| Formula | System | Theory | Remark | Tungsten-183 isotropic HFCC [MHz] |
|---|---|---|---|---|
| monoclinic hafnium oxide | W-Sr pair (WHf–SrHf), charge +1, spin 1/2, about C1 symmetry, nucleus: W with 7 O at 1.80 to 2.24 Å, part of the defect, 3.87 Å from the atom with the most spin | PBEsol on HSE06 geometries | transition-metal guests' couplings missed their lab check; this charge is never the stable one; the PAW potential made test molecules' isotropic parts too large; the isotropic part lacks core polarization | -0.14 |